Ti2In (Cmcm), (010) surface, 14.4 Å film
functional: HSE
density of electronic states g(E) within roughly 0.2 eV on either side of the Fermi level: 0.759 states/eV per atom

Sr₆N₂OF₃ (C2/m, no. 12), (010)-oriented surface, 5.6 Å thick layer
functional: r²SCAN
remark: doubtful: the average over energy may be far from the value at the Fermi level itself, and can even change the other way
density of electronic states g(E) within roughly 0.2 eV on either side of the Fermi level: 0.269 states/eV per atom

Sc₂As (P4/nmm, no. 129), (001)-oriented surface, 14.8 Å thick layer
functional: HISS+SOC
density of electronic states g(E) within roughly 0.2 eV on either side of the Fermi level: 0.739 states/eV per atom

Ag₄CuS₂ (R3̄m, no. 166), (0001)-oriented surface, 21.3 Å thick layer
functional: GGA-PBEsol
density of electronic states g(E) within roughly 0.2 eV on either side of the Fermi level: 0.347 states/eV per atom